DFT results

When a Cl atom (bonded to Ti, and to Ti of the surface; one of 4 alike) of intact adsorbed TiCl4 on bare TiN(100) (coverage 0.86 per nm²) is calculated with r2SCAN+rVV10, the Cl-Ti bond distance is 2.38 angstrom, the adsorbate–substrate bond distance d(Cl–Ti) is 2.50 angstrom and the vertical distance above the highest heavy atom of the adsorbate-free surface is 2.5 angstrom.